Computed values

We ran r²SCAN+rVV10 on a surface Si atom (bonded to 4 Si, and to Co of the adsorbate; 1.3 Å below the adsorbate-free surface's top heavy atom) beside the adsorbed product of the step Si-H* + CoCp(CO)2 → Si-Co(CO)2* + CpH on H-terminated Si(100)-(2×1) (one H per dimer atom) (at a coverage of 0.85/nm²) (remark: the product may have lower forms) and found that its minimum Si–Si bond length is 2.35 Å, its largest bond length d(Si–Si) is 2.36 Å and its Si–Co(ads) bond length is 2.38 Å. When the reaction H2O* + O* → 2 OH* on Al-terminated Ni2Al3(10-11) is calculated with RPBE//rev-vdW-DF2 (remark: not checked against measurements), the surface reaction energy ΔE, each adsorbate in its own cell is -0.86 eV. We ran r2SCAN on interstitial O in amorphous Ga-Zn-O with an Ga/Zn atomic ratio of 2/1 (at a site where it rests at charge 0 as a peroxide ion, with O bonded to Ga at 1.95 Å, Zn at 2.03 Å, Ga at 2.03 Å, and O bonded to Ga at 1.99 Å, Zn at 2.22 Å, Fermi level at the conduction band minimum, against ½O2) (remark: a learned potential made the glass; not checked against measurements, and a related check on crystals missed; one site in one model) and found that its formation energy in charge state 0 is 1.24 eV. We ran r²SCAN on HSE06 geometries on a B substitutional on Si paired with a N antisite on the O site in sinoite (disilicon dinitride oxide) (charge 0, spin 1, about C1 symmetry, nucleus: Si with 4 N at 1.70 to 1.80 Å, 1.8 Å from the atom with the most spin) and found that its integrated spin magnetization in the atom's Voronoi volume is -0.002 electrons. When interstitial Ni in W in Pm-3n is calculated with optB86b-vdW on r²SCAN geometries (remark: not checked against measurements), the solution energy of Ni relative to bulk Ni is 4.57 eV. When the reaction Hf* + F* + Zn(C2H5)2(g) → Hf(C2H5)* + ZnF(C2H5)(g) at a top Hf atom (originally bonded to 6 F; already out on the surface, 6.3 Å from its lattice site) on fluorinated (1̄11) facet of m-HfO₂ carrying 18.3 F per square nanometre (rebuilt surface structure, A_cell = 1.31 nm²) is calculated with r²SCAN+rVV10 (remark: not checked against measurements; the surface has many rebuilt forms, and lower ones may exist; the surface is metastable, as it has a lower form), the ligand uptake energy (negative = exothermic) is 1.09 eV. When a F substitutional on O paired with a N substitutional on O in MgO (magnesium monoxide) (charge 0, atom: F with 6 Mg at 2.14 to 2.28 Å, part of the defect) is calculated with PBEsol ΔSCF on r²SCAN geometries (remark: such values missed their lab check, which had only other elements), the F 1s XPS chemical shift vs. F on the O site (q = +1) is -0.54 eV. When S solute diffusion in the bcc Mo lattice is calculated with RPBE (remark: the same calculation in r2SCAN missed its lab check), the migration barrier of the S interstitial or interstitialcy is 0.25 eV. When cation-codoped polar orthorhombic Hf₀.₅Zr₀.₅O₂ containing Ge (3.12% of cation sites) and Ce (3.12% of cation sites) (σ = 0, Hf₁₅Zr₁₅GeCeO₆₄ SQS (one configuration), monodomain, direction 1 = longest axis, direction 3 = +P defined from the fluorite structure) is calculated with PBEsol (remark: not checked against measurements), the elastic tensor component C11 is 348 GPa, the elastic tensor component C22 is 377 GPa, the elastic tensor component C33 is 371 GPa, the elastic tensor component C23 is 130 GPa, the elastic tensor component C13 is 110 GPa and the elastic tensor component C12 is 139 GPa. We ran r2SCAN on interstitial In near the interface of amorphous HfO2 on amorphous In3GaZn2O8 (2.3 Å into the amorphous In3GaZn2O8 from interface 1, bonded to 5 O at charge +3, bonded to 1 In + 4 O at charge +1, Fermi level at the VBM of amorphous In3GaZn2O8, against tetragonal In) (remark: one site in one model; includes a wider rearrangement of the stack; not checked against measurements) and found that its defect formation energy in charge state +3 is -3.45 eV and its defect formation energy in charge state +1 is -0.58 eV. We ran harmonic transition-state theory on rev-vdW-DF2 on the surface reaction Br₂(ads) → 2 Br(ads) on Si-terminated WSi₂(112) (tetragonal phase) (remark: this method missed its lab check on barriers; no saddle, as the path falls straight to the products; a reactant or product has no intact minimum) and found that its base-10 logarithm of the per-site reverse rate constant in s⁻¹ at 300 °C and unit coverages is -11.7. We ran HSE06 on a F substitutional on C paired with a vanadium substitutional on Si in 4H-carborundum (4H polytype, charge +2, spin 1, on the hexagonal site of C and the quasi-cubic site of Si, about C1 symmetry, nucleus: V with 3 C at 1.99 to 2.03 Å and 1 F at 2.06 Å, part of the defect and with the most spin) and found that its integrated spin magnetization in the atom's Voronoi volume is 1.907 electrons, its site-projected net spin of s character (PAW sphere) is 0.016 electrons, its PAW-sphere p spin population of the atom is 0.006 electrons and its integrated d spin density inside the atomic PAW sphere is 1.840 electrons.